Computed values

DFT-HSE06 predicts that Si-site Ge adjacent to N-site C in beta-silicon nitride (lowest-energy configuration for each charge state) (remark: the supercell may bias an open shell's anisotropy; not checked against measurements) has a strain derivative of the formation energy in charge state 0 under tensile biaxial strain in the (001) plane of -269 meV/%, a minimum ∂E_form/∂ε over orientations, uniaxial tension along [100] with lateral relaxation, charge state 0 of -84 meV/% and a highest slope of formation energy vs. tensile strain among defect orientations, uniaxial stress along [100], charge 0 of -68 meV/%.

DD-r2SCAN gives Al-site Zr adjacent to O-site N in α-aluminium oxide (lowest-energy configuration for each charge state) (remark: the supercell may bias an open shell's anisotropy; not checked against measurements) a linear strain dependence of the formation energy under in-plane biaxial tension on (001), defect charge -1, Fermi level pinned at the valence band edge of -558 meV/%, a dE_f/dε for uniaxial stress ∥ [100] (ε > 0 in tension, q = -1, E_F = E_VBM, min. over orientations) of -210 meV/% and a formation energy change per unit tensile strain under [100] uniaxial stress, highest value over orientations, q = -1, E_F at the valence band maximum of -172 meV/%.